DFT results

crystal, symmetry, case, theory, frequency below which heat is carried in 100 nm grains (50%) [cm-1], frequency below which heat is carried in 100 nm grains (90%) [cm-1]
Cd2Ta2O7, Fd-3m, at 300 K, r²SCAN, 103, 356
rhombohedral BaZn₂(AsO₄)₂, "R3̄, No. 148", at 300 K, r²SCAN, 59, 215